Calculated properties

Within HSE06-D3(BJ)//r2SCAN+rVV10 with a ωB97M-V cluster correction, the etch step (*Ge)2(*GeH)Ge(OH) + HF(g) + H2O(g) → (*Ge)2GeF(OH) + *GeH2 + H2O(g) (HF breaking the Ge-Ge dimer bond, with H2O as the proton's relay) on Ge(100)-2×1 with each dimer capped by one OH and one H and all OH aligned along one side of the row (reacting Ge with initial Ge–O 1.80 Å and Ge–Ge 2.44, 2.45, 2.51 Å, 2.51 Å bond cleaved, 1.28 nm² supercell) (remark: not checked against measurements) is found to have a co-adsorption energy of both molecules before reaction (negative if bound) of -1.43 eV, a reaction energy (from the separated reactants to the separated products) of -0.58 eV, a reaction energy (from the separated reactants to the adsorbed products, before desorption) of -1.12 eV and a desorption energy of the gaseous product of 0.54 eV.

An O atom (bonded to 2 In and 1 Zn at 1.87 to 2.09 Å) in amorphous InZnO_x (In/Zn = 2/1) (quenched, defect-free, sample ID 6) was studied in LAK on r2SCAN geometries (remark: such values missed their lab check; a learned potential made the glass; the sign means little, as η is near 1), where its quadrupole coupling C_Q of ¹⁷O equals -3.83 MHz.

iridium monosilicide (IrSi) (Pnma) (MnP structure with b < a < c, sheared on the (100) plane in the [010] direction, remaining stresses relaxed to zero) was studied in DFT (r2SCAN), where its true shear stress (at 1.4% shear strain) equals 1.44 GPa, its true shear stress (at 3.5% shear strain) equals 3.50 GPa, its true shear stress (at 7% shear strain) equals 6.30 GPa, its true shear stress (at 10.5% shear strain) equals 7.94 GPa, its true shear stress (at 12.2% shear strain) equals 8.35 GPa and its true shear stress (at 14% shear strain) equals 8.49 GPa.

Within ωB97X-D3(BJ), an intermediate of the gas-phase ligand exchange Mo(CH2CHCH2)Cp(CO)2 + Al(CH3)2Cl → MoCpCl(CO)2 + Al(CH2CHCH2)(CH3)2 (singlet, with both the reactant and the product bonds) is found to have an entropy at 298 K and 1 bar relative to the separated reactants of -191.8 J/(mol K) and a total Hirshfeld charge on the first reactant's atoms of 0.18 e.

an extra O atom in amorphous TiB2 (in one cell, at the highest saddle of the easiest endless path, with nearby atoms B 1.45, Ti 1.95, Ti 2.06, Ti 2.43 Å away, without zero-point energy) was studied in DFT (r2SCAN) (remark: not checked against measurements; the glass itself settled at a site, which makes this unsure; the glass itself settled at a saddle, which makes this unsure; a most stable site has a host atom moved to another place, and a lower one may have been missed; an unconverged hop may be higher; a lower path may have been missed; for H in metallic glasses such barriers are mostly above the measured ones; a learned potential made the glass), where its activation energy of diffusion equals 4.79 eV.

a gallium vacancy near the interface of HfO2 with the (110) surface of GaAs (7.1 Å into GaAs from interface 2, lower (110) face of GaAs against HfO2, site bonded to 4 As) was studied in TASK (remark: one site in one model; one charge is only metastable; the defect moves or rebonds away from this site; the same calculation in HSE06 missed its lab check), where its transition level above valence band of GaAs (+3/+1) equals -0.20 eV, its transition level above valence band of GaAs (+2/+1) equals -0.58 eV and its transition level above valence band of GaAs (0/-1) equals -0.32 eV.

An O atom (bonded to 2 In and 2 Zn; 3.87 Å from the defect) at interstitial H (charge -1; as a hydroxyl; nearest metals Zn at 2.5 Å, Zn at 2.6 Å, Ga at 2.6 Å, Zn at 2.7 Å and Zn at 3.0 Å) in amorphous In-Ga-Zn oxide (In:Ga:Zn = 5:1:6) was studied in HSE06 on r2SCAN geometries (remark: such values missed their lab check; a learned potential made the glass; it may ionize in a larger cell; metals trap two of the electrons, and in HSE06 such forms are almost never as stable as charge +1; includes a lasting rearrangement of the glass; the sign means little, as η is near 1), where its quadrupole coupling C_Q of ¹⁷O equals -2.95 MHz.

A C–Si defect pair (CSi–SiC) in 4H-silicon carbide (4H polytype, charge +1, spin 1/2, on the hexagonal site of C and the quasi-cubic site of Si, about Cs symmetry, nucleus: Si with 1 C at 1.84 Å and 3 Si at 2.21 to 2.27 Å, part of the defect and with the most spin) was studied in r2SCAN on HSE06 geometries, where its net spin on the atom (in its Voronoi cell) equals 0.252 electrons.